Computed values

BaSe2(2 0 -1) surface (No. 15), terminated by Se over Ba, from the bulk band edges | HSE06 hybrid DFT | ionization potential 4.50 eV
NaBr·2H2O (No. 14), point defect Gd_Na | r²SCAN+rVV10 with HSE06 band edges (remark: further charges may be stable) | zero phonon line (hole capture at charge +1) 4.11 eV | relaxation energy (hole capture at charge +1) 1.32 eV | mean phonon energy (hole capture at charge +1) 115 meV | classical barrier to nonradiative capture (hole capture at charge +1) 1.47 eV | emission peak if radiative (hole capture at charge +1) 2.79 eV | emission width at 300 K (hole capture at charge +1) 0.93 eV
V8N (P42/mnm), (110) surface, ending in V4N2 over V | r2SCAN meta-GGA | work function 3.78 eV
Ti2IrS6 (No. 12) | r²SCAN+rVV10 | layer thickness between outermost nuclei 3.02 Å | layer spacing in the crystal 5.96 Å | shortest contact between layers 3.56 Å
CrThS3 (Pnma), (001) surface, ending in S over 2 Cr, from the bulk band edges | r2SCAN meta-GGA | electron affinity 3.51 eV
chalcopyrite CuGaTe2(0 0 1) surface (No. 122), terminated by a half-occupied layer of Te over CuGa, from the bulk band edges | HSE06 hybrid DFT | ionization potential 4.70 eV
Sr5In2P6(1 1 0) surface (No. 55), terminated by a half-occupied layer of Sr over P, from the bulk band edges | r²SCAN+rVV10 | electron affinity 2.13 eV
Ba3SiO5 (No. 140), point defect v_O, growth environment most conducive to this defect, lattice site 4c (0, 0, 0) | r²SCAN with HSE06 band edges (remark: further charges may be stable) | formation energy with Fermi level at valence band top (charge +2) -5.28 eV | formation energy with Fermi level at valence band top (charge +1) -2.77 eV | formation energy with Fermi level at valence band top (charge 0) 1.21 eV
PbBi4Te7(0001) surface (No. 164), terminated by Te over Bi, Te and Bi and, on the other side, terminated by Te over Bi, Te and Pb | r²SCAN+rVV10 | mean surface energy 0.16 J/m² | cleavage energy 19.5 meV/Å² | mean tensile surface stress averaged over directions 0.2 N/m
Sn2OF2 (No. 12) | HSE06 hybrid DFT | calculated layer band gap 3.46 eV
Zn2Te3O8 (C2/c), C on O's site, site 8f at 0.24 0.52 0.46, in the growth that favours it most | r²SCAN with HSE06 band edges (remark: further charges may be stable) | formation energy with Fermi level in mid gap 5.67 eV
Mg2C3 (Pnnm), B on C's site, site 2a at 0 0 0 | r²SCAN with HSE06 band edges (remark: further charges may be stable) | transition level above valence band (0/-1) 0.81 eV | transition level below conduction band (0/-1) 1.61 eV
Na2BeSiO4 (P21/c), Be vacancy | r²SCAN with HSE06 band edges | transition level above valence band (-1/-2) 3.37 eV | transition level below conduction band (-1/-2) 3.16 eV
NaTa3O8 (No. 72), point defect Mg_Na | r²SCAN with HSE06 band edges | transition level above valence band (+1/0) 4.22 eV | transition level below conduction band (+1/0) 0.01 eV
Ba2SrWO6 (R-3), K on Ba's site, in the growth that favours it most | r²SCAN with HSE06 band edges | formation energy with Fermi level at valence band top (charge +1) 0.15 eV | formation energy with Fermi level at valence band top (charge 0) 0.99 eV | formation energy with Fermi level at valence band top (charge -1) 2.15 eV
Co7Ga(1 1 0) surface (No. 225), terminated by 4 Co over Co3Ga and, on the other side, terminated by Co3Ga over 4 Co | r2SCAN meta-GGA | mean surface energy 2.39 J/m² | mean tensile surface stress averaged over directions 1.5 N/m